DFT results

We ran DFT-PBEsol on Li3CeBi2 (P-3m1) (+0.75% isotropic strain within the (10-10) plane) and found that its net spin moment is 0.17 μB/atom.
When Sc2InYN4 (Cmmm) is calculated with DFT-r2SCAN, the modulus of rigidity (Hill average) is 122.1 GPa, the Young's modulus (Voigt–Reuss–Hill average) is 302.1 GPa, the Poisson's ratio (Hill) is 0.238, the longitudinal wave velocity of the polycrystalline aggregate is 7.851 km s⁻¹ and the v_t (polycrystal) is 4.606 km s⁻¹.
When copper germanium telluride (Imm2) (under uniaxial strain of -0.75% in the [001] direction) is calculated with DFT-PBEsol, the lowest zone-centre optic mode frequency (negative when imaginary) is 45.88 cm^-1.
We ran DFT-r2SCAN on Ba6HfO8 (Fm-3m) (pressure: 1 GPa) and found that its a-axis lattice constant is 10.72 Å, its mass density is 6.097 g/cc, its ⟨d_NN⟩ is 2.428 Å, its min. Ba–1NN distance is 2.680 Å, its first-shell Ba bond distance (max.) is 2.733 Å and its volume strain ε_V is -1.179 %.
When Sb2SeS3 (Cm) is calculated with r²SCAN+D3(BJ), the formation enthalpy is -0.30 eV atom⁻¹.
When 9R-barium ruthenate (R-3m) (under uniaxial strain of -2.4% in the [11-20] direction) is calculated with DFT-PBEsol, the E_strain is 3.720 meV per atom and the applied uniaxial stress (σ > 0 for tension) is -3.703 GPa.
We ran PBEsol+DMFT on V2Ru3Zn (P4/mmm) and found that its max. long-lived d moment (PM state) is 0.159 Bohr magnetons, its maximum instantaneous local moment of a d shell is 1.784 Bohr magnetons and its quasi-particle mass in units of the bare band mass is 1.230.
When Rh2Sn3Pb (Fmm2) is calculated with PET-OMat-S (machine-learned potential), the bulk modulus is 99 GPa.
When Hg3Zn4Se7 (R3) is calculated with Stillinger-Weber (force field), the bulk modulus is 61 GPa.
We ran SevenNet-0+D3(BJ) (machine-learned potential) on Sr4SbTe2Cl (I4/mmm) (+1.2% isotropic strain within the (100) plane) and found that its average volume per atom is 36.1 Å3/atom.
We ran DFT-PBEsol on ZrNbAs (I4/mmm) (+0.8% isotropic strain within the (001) plane) and found that its calculated energy band gap is 0.00 eV.
We ran PET-OMat-S+D3(BJ) (machine-learned potential) on ordered In0.5Al0.5P (P3m1) and found that its average volume per atom is 22.8 Å3/atom.
We ran DFT-PBEsol on BaZnGa (P-6m2) and found that its bulk modulus is 38 GPa.
When Sc2TiSe4 (Cmmm) is calculated with DFT-HSE06 (remark: doubtful: it includes the strain energy of another functional's geometry), the formation enthalpy is -1.74 eV atom⁻¹.
We ran DFT-r2SCAN on Cs4SeS5 (Cm) and found that its lowest zone-centre optic mode frequency (negative when imaginary) is 30.32 cm^-1, its ε_∞ (isotropic average) is 3.667 and its directionally averaged long-wavelength refractive index is 1.915.
We ran DFT-PBEsol on zirconium diselenide (I-42d) and found that its lowest zone-centre optic mode frequency (negative when imaginary) is 47.33 cm^-1, its ε_∞ (isotropic average) is 7.028, its directionally averaged long-wavelength refractive index is 2.651 and its linear birefringence (e-ray index minus o-ray index) is 0.124.